Calculated properties

[r²SCAN+rVV10] bare Al(111) surface, band of the bend of CH bonded to two C (mixed with the C-C stretch of CH bonded to two C; bend of CH bonded to two C and Ru; the highest in wavenumber of 6 such; one mode per cell) at the reacting site after the step RuCp2 → Ru(C5H5)* + C5H5*, cell area 1.1 nm² (remark: such values missed their lab check in r2SCAN+rVV10; the product may have lower forms): ν̃_harm = 1435 cm^-1, harmonic freq. (deuterated, H → D) = 1305 cm^-1